Computed values

Hf2ZrN2 (R-3m) was studied in r2SCAN, where its single-axis rms displacement u_rms (Hf, 0 K) equals 0.027 Å, its single-axis rms displacement u_rms (Zr, 0 K) equals 0.031 Å and its single-axis rms displacement u_rms (N, 0 K) equals 0.051 Å. Within r2SCAN, K2NaAlO3 (Cmme) is found to have a single-axis rms displacement u_rms (K, 0 K) of 0.059 Å, a single-axis rms displacement u_rms (Na, 0 K) of 0.062 Å, a single-axis rms displacement u_rms (Al, 0 K) of 0.044 Å and a single-axis rms displacement u_rms (O, 0 K) of 0.062 Å. Within r2SCAN+rVV10, InCrSe3 (Pnma) is found to have a single-axis rms displacement u_rms (In, 0 K) of 0.043 Å, a single-axis rms displacement u_rms (Cr, 0 K) of 0.044 Å and a single-axis rms displacement u_rms (Se, 0 K) of 0.044 Å. CdZn7Se8 (F-43m) was studied in r2SCAN, where its single-axis rms displacement u_rms (Cd, 0 K) equals 0.045 Å, its single-axis rms displacement u_rms (Zn, 0 K) equals 0.049 Å and its single-axis rms displacement u_rms (Se, 0 K) equals 0.042 Å. ScAlTeO6 (P-31c) was studied in r2SCAN, where its single-axis rms displacement u_rms (Sc, 0 K) equals 0.041 Å, its single-axis rms displacement u_rms (Al, 0 K) equals 0.043 Å, its single-axis rms displacement u_rms (Te, 0 K) equals 0.027 Å and its single-axis rms displacement u_rms (O, 0 K) equals 0.051 Å. In8As7P (F-43m) was studied in r2SCAN+rVV10, where its single-axis rms displacement u_rms (In, 0 K) equals 0.042 Å, its single-axis rms displacement u_rms (As, 0 K) equals 0.043 Å and its single-axis rms displacement u_rms (P, 0 K) equals 0.050 Å. Zr4Pd2N (Fd-3m) was studied in r2SCAN, where its single-axis rms displacement u_rms (Zr, 0 K) equals 0.036 Å, its single-axis rms displacement u_rms (Pd, 0 K) equals 0.041 Å and its single-axis rms displacement u_rms (N, 0 K) equals 0.055 Å. Within r2SCAN, Ca3GaN3 (P63/m) is found to have a single-axis rms displacement u_rms (Ca, 0 K) of 0.047 Å, a single-axis rms displacement u_rms (Ga, 0 K) of 0.038 Å and a single-axis rms displacement u_rms (N, 0 K) of 0.058 Å. SrIr2 (Fd-3m) was studied in r2SCAN, where its single-axis rms displacement u_rms (Sr, 0 K) equals 0.039 Å and its single-axis rms displacement u_rms (Ir, 0 K) equals 0.033 Å. Within r2SCAN, AuCrS4 (P2/m) is found to have a single-axis rms displacement u_rms (Au, 0 K) of 0.032 Å, a single-axis rms displacement u_rms (Cr, 0 K) of 0.041 Å and a single-axis rms displacement u_rms (S, 0 K) of 0.049 Å. TiFe6Ge6 (P6/mmm) was studied in r2SCAN, where its single-axis rms displacement u_rms (Ti, 0 K) equals 0.045 Å, its single-axis rms displacement u_rms (Fe, 0 K) equals 0.038 Å and its single-axis rms displacement u_rms (Ge, 0 K) equals 0.040 Å. Within r2SCAN+U, InGeWO6 (P42nm) is found to have a single-axis rms displacement u_rms (In, 0 K) of 0.031 Å, a single-axis rms displacement u_rms (Ge, 0 K) of 0.033 Å, a single-axis rms displacement u_rms (W, 0 K) of 0.025 Å and a single-axis rms displacement u_rms (O, 0 K) of 0.052 Å. Within r2SCAN, Heusler Co2HfSn (Fm-3m) is found to have a single-axis rms displacement u_rms (Co, 0 K) of 0.040 Å, a single-axis rms displacement u_rms (Hf, 0 K) of 0.028 Å and a single-axis rms displacement u_rms (Sn, 0 K) of 0.032 Å. Cu3VTe2Se2 (Cmm2) was studied in r2SCAN, where its single-axis rms displacement u_rms (Cu, 0 K) equals 0.049 Å, its single-axis rms displacement u_rms (V, 0 K) equals 0.040 Å, its single-axis rms displacement u_rms (Te, 0 K) equals 0.039 Å and its single-axis rms displacement u_rms (Se, 0 K) equals 0.042 Å. Ba2AlH7 (C2/c) was studied in r2SCAN, where its single-axis rms displacement u_rms (Ba, 0 K) equals 0.040 Å, its single-axis rms displacement u_rms (Al, 0 K) equals 0.055 Å and its single-axis rms displacement u_rms (H, 0 K) equals 0.145 Å. LaCdSbO (P4/nmm) was studied in r2SCAN, where its single-axis rms displacement u_rms (La, 0 K) equals 0.036 Å, its single-axis rms displacement u_rms (Cd, 0 K) equals 0.045 Å, its single-axis rms displacement u_rms (Sb, 0 K) equals 0.040 Å and its single-axis rms displacement u_rms (O, 0 K) equals 0.061 Å.